[rev-vdW-DF2//r2SCAN+rVV10] OH-terminated α-cristobalite SiO2(101), 4.9 single SiOH/nm², reaction O-Mo(NtBu)2(NMe2)* + H2O → O-Mo(NtBu)(NHtBu)(NMe2)(OH)* (addition across a double bond; following O-H* + Mo(NtBu)2(NMe2)2 → O-Mo(NtBu)2(NMe2)* + HNMe2; the grafted Mo is bonded to one O of the surface), 1.63 nm² simulation cell (remark: not checked against measurements): activation barrier (from the adsorbed state) = 0.54 eV, transition-state energy (relative to the separated reactants) = -0.15 eV, reverse barrier = 0.35 eV
[RPBE//rev-vdW-DF2] SiI4* → SiI3* + I* on the Si-terminated Mo5Si3(110) surface (remark: the barrier may be too low, as DFT didn't follow the whole path; it probably has a faster way to split): activation barrier from the adsorbed reactant = 0.34 eV, energy of the transition state relative to the gas-phase reactant = -0.39 eV
[r2SCAN+rVV10] bare, distorted (100) surface of cubic TaN, O atom (bonded to N, and to Ta of the surface) of intact adsorbed NO, at a coverage of 0.65/nm² (remark: the thin slab distorts; the surface is metastable, as it has a lower form; a bond of the surface opens): bond length O-N = 1.36 Å, bond length O-Ta (to the surface) = 1.99 Å, height above the adsorbate-free surface's top heavy atom = 1.7 Å
[ωB97X-D3(BJ)] activated complex in the gas-phase protolytic reaction between Al(C2H5)3 and HBr that yields Al(C2H5)2Br and C2H6, singlet PES: Al-C distance (breaking bond) = 2.03 Å, Al-C Mayer bond order (breaking bond) = 0.87, H-Br distance (breaking bond) = 1.52 Å, H-Br Mayer bond order (breaking bond) = 0.72, Al-Br distance (forming bond) = 2.72 Å, Al-Br Mayer bond order (forming bond) = 0.35
[r2SCAN on r2SCAN+rVV10 geometries] a free-standing (001) film of 6 cation layers cut from monoclinic (P21/c) Hf0.5Zr0.5O2, Hf and Zr in alternate planes, 2×1 cell, bare, doped with 2 Gd for Hf and 1 O vacancy per 53 Å² cell, dopants in the middle layers (remark: not checked against measurements): solution energy (taking up bixbyite Gd2O3 and giving off monoclinic HfO2) = 0.513 eV per Gd
[r2SCAN ΔSCF on r2SCAN+rVV10 geometries] pristine Cu(111), Ti atom (bonded to 4 N, and to Cu of the surface) of intact adsorbed Ti(NMe2)4, at a coverage of 0.67/nm² (remark: its lab check passed, but had no case like this; its calibration, in a metal, may not carry over; less sure for a transition metal in a compound): core-level Ti 2p3/2 binding energy (from the Fermi level, calibrated to one measured line) = 455.52 eV
[r2SCAN+rVV10] free-standing (0001) film of 4 cation layers cut from hexagonal (P-3m1) La2O3, Miller indices referred to a 3.9 × 3.9 × 6.1 Å cell, 2×2 surface cell, 3 HCl adsorbed per 53 Å² cell on each surface (remark: not checked against measurements; the film left that phase as it relaxed, and what it became depends on the search; the phase may yet survive in DFT; sensitive to the arrangement of H): mean cation Bader charge in cation layer 1 (counted from the face with the higher vacuum level) = 2.11 e, mean cation Bader charge in cation layer 2 (counted from the face with the higher vacuum level) = 2.10 e, mean cation Bader charge in cation layer 3 (counted from the face with the higher vacuum level) = 2.10 e, mean cation Bader charge in cation layer 4 (counted from the face with the higher vacuum level) = 2.11 e
[optB86b-vdW] SnSSe-on-GaSe bilayer, AbbA CaB stacked, with the SnSSe layer ordered S-Sn-Se upward, stacking written from the bottom layer up, anion sites capitalized, lattice mismatch fully accommodated by strain (remark: not checked against measurements; sensitive to the choice of valence shells): energy relative to AbbA BcA stacking = 9.16 meV per unit cell, interlayer spacing between the facing atomic planes = 3.067 Å
[r2SCAN ΔSCF on r2SCAN+rVV10 geometries] clean TiN(100), N atom (in C3H8N; bonded to 2 C, and to Ti of the surface) of the adsorbed product of the step Zr(NEtMe)4 → Zr(NEtMe)3* + NEtMe*, at a coverage of 0.86/nm² (remark: not checked against measurements; the product may have lower forms): initial-state part of the N 1s shift (relative to N bonded to 2 C and Zr in gaseous Zr(NEtMe)4, after adding the adsorbate-free surface's work function) = -0.09 eV
[ωB97M-V//ωB97X-D3(BJ)] an intermediate of the gas-phase ligand exchange Ru(C2H5)Cp(CO)2 + Al(CH3)3 → Ru(C2H5)(CH3)(CO)2 + Al(CH3)2Cp, singlet, with both the old and the new bonds (remark: not checked against measurements): enthalpy at 298 K relative to the separated reactants = 49.4 kJ/mol
[HSE06 on r2SCAN geometries] amorphous Ga2O3, H on metal at an O vacancy holding two H (charge +2) (remark: such values missed their lab check, which had only other elements; a learned potential made the glass): size of the quadrupole coupling C_Q of ²H (mean over 8 sites) = 0.075 MHz, size of the quadrupole coupling C_Q of ²H (lowest of 8 sites) = 0.059 MHz, size of the quadrupole coupling C_Q of ²H (highest of 8 sites) = 0.100 MHz, scatter (1σ) of the size of the quadrupole coupling C_Q of ²H (over 8 sites) = 0.015 MHz
[HSE06 on r2SCAN+rVV10 geometries] vacancy of O at the head-to-tail 90° domain wall on (011) in polar orthorhombic (Pca21) Hf0.5Zr0.5O2, a twin that exchanges b and c, by the operation (a,c,b), cations ordered in planes that alternate along a, charge 0, defect at (0.25, 0.75, 0.75) of the non-polar parent's cell, 3-fold O site, one defect per 75 Å² of wall, wall moving with oxygen staying in its cation tetrahedron (remark: not checked against measurements; the wall slides freely from some places): highest overall climb for the wall to pass the defect (easier direction) = 0.291 eV, highest overall climb for the wall to pass the defect (harder direction) = 0.294 eV